Calculated properties

non-crystalline Si₀.₈₇Al₀.₁₃O₁.₁₁₃N₀.₅₄₈ by a learned potential -> density (d) 2.612 g cm⁻³, atomic number density 78.335 atoms/nm³, mean coordination of the cations 4.005
amorphous Ge28In10Te34S28 by r2SCAN with HSE06's shift (remark: a learned potential made the glass; this method failed a lab check: Tauc gap, between like materials) -> calculated optical gap E_opt from Tauc extrapolation 0.751 eV
amorphous La2Si2O7, Al on La's site by DFT-HSE06 (remark: this method failed its lab check; a learned potential made the glass; the carrier often lies away from the defect) -> standard deviation of the (0/-1) trap level above EV among sites 0.45 eV
amorphous In59Sn31Zn10 oxide by r2SCAN+rVV10 (remark: a learned potential made the glass; this method failed its lab check; its conductivities tend to be low) -> Allen-Feldman thermal conductivity at 600 K 0.907 W/(m·K)
amorphous Si95Al5 oxynitride with 33% N by r2SCAN+rVV10 (remark: a learned potential made the glass) -> Born effective charge averaged over Al atoms 2.75 e, Born effective charge averaged over N atoms -2.09 e, Born effective charge averaged over O atoms -1.77 e, Born effective charge averaged over Si atoms 3.21 e
non-crystalline Si₀.₇₈B₀.₁₃Ca₀.₀₉O₁.₅₈₁N₀.₁₇₆ by r2SCAN+rVV10 (remark: a learned potential made the glass) -> harmonic cV at 100 K 0.262 J g⁻¹ K⁻¹, harmonic cV at 150 K 0.413 J g⁻¹ K⁻¹, harmonic cV at 200 K 0.541 J g⁻¹ K⁻¹, harmonic cV at 250 K 0.650 J g⁻¹ K⁻¹, harmonic cV at 300 K 0.742 J g⁻¹ K⁻¹, harmonic cV at 400 K 0.882 J g⁻¹ K⁻¹
a-Fe₆₇Co₁₈B₈P₇ by DFT-r2SCAN (remark: a learned potential made the glass) -> harmonic cV at 500 K 0.469 J g⁻¹ K⁻¹, harmonic cV at 600 K 0.475 J g⁻¹ K⁻¹
amorphous P10Se80Te10 by r2SCAN+rVV10 (remark: a learned potential made the glass; its conductivities tend to be high) -> Cahill-Pohl minimum thermal conductivity at 300 K 0.24 W/(m·K), Cahill–Pohl κ_min in the high-temperature limit 0.25 W/(m·K), vL 2.12 km s⁻¹, vT 1.12 km s⁻¹
non-crystalline 55Al₂O₃·24.8SiO₂·12.4BaO·7.8SrO by r2SCAN+rVV10 (remark: a learned potential made the glass) -> harmonic cV at 500 K 0.824 J g⁻¹ K⁻¹, harmonic cV at 600 K 0.867 J g⁻¹ K⁻¹
non-crystalline 44.2MgO·39.5SiO₂·8.1Al₂O₃·8.1La₂O₃ by DFT-HSE06 (remark: a learned potential made the glass) -> calculated band gap including tail states 5.453 eV
non-crystalline 37.9In₂O₃·40HfO₂·22.1SnO₂ by r2SCAN+rVV10 (remark: a learned potential made the glass) -> mass per unit volume 7.594 g cm⁻³, E 124.400 GPa, average cation coordination 5.904, mean bond distance 2.126 Å, formation energy -2.382 eV per atom
non-crystalline 52.4SnO₂·15.2In₂O₃·25.6GeO₂·6.7Ga₂O₃ by DFT-r2SCAN (remark: a learned potential made the glass) -> static k value 13.666